Simulation summary

compound, symmetry, functional, reflectance (450 nm) [%], reflectance (550 nm) [%], reflectance (633 nm) [%], reflectance (650 nm) [%]
terbium aluminum silicide Tb₂Al₃Si₂, #12, r²SCAN, 58, 56, 56, 56
Sc₂TeSe, #187, r²SCAN, 21, 21, 34, 37
LaAu3In7, R-3c, r²SCAN, 65, 67, 68, 69
yttrium tantalum oxide Y₅Ta₂O₁₂, #12, r²SCAN, 12, 11, 10, 9
ErPt3Al5, Pnma, r²SCAN, 45, 54, 63, 63
TiCrGeC, #164, r²SCAN, 51, 49, 50, 51
Ba2Mg4AgGe3, P-4m2, r²SCAN, 49, 40, 43, 43
intermetallic SrPt₂InSn, #129, r²SCAN, 45, 61, 58, 61
intermetallic Mg₂Pd₄AuBi, #166, r²SCAN, 48, 51, 56, 57
La3Pt4, R-3, r²SCAN, 46, 50, 53, 53
intermetallic Ru₂VIn, #123, r²SCAN, 61, 57, 59, 59
intermetallic Rh₃Zn₈, #12, r²SCAN, 43, 49, 55, 56
intermetallic ScNiSn₂, #63, r²SCAN, 53, 51, 52, 52
Yb2S3, R-3c, r²SCAN, 14, 12, 10, 10
intermetallic Ti₂CoPd, #123, r²SCAN, 48, 41, 39, 40
SrRh4As2, P42/mnm, r²SCAN, 57, 64, 65, 65
Y4GeSeS2, P2/m, r²SCAN, 26, 29, 27, 26
MgZrMn4, F-43m, r²SCAN, 53, 56, 62, 62
HfPd9Ag2, P4/mmm, r²SCAN, 59, 55, 60, 60
CaPd4Sb2, P42/mnm, r²SCAN, 49, 55, 59, 61
yttrium indium selenide Y₄InSe₃, #65, r2SCAN+rVV10, 37, 39, 42, 42
Ca3CuAl4, Pmmn, r²SCAN, 49, 56, 57, 58
LaSn2Sb, P4/mmm, r2SCAN+rVV10, 63, 67, 69, 70
rhodium manganese germanide Rh₂MnGe, #123, r²SCAN, 47, 44, 47, 48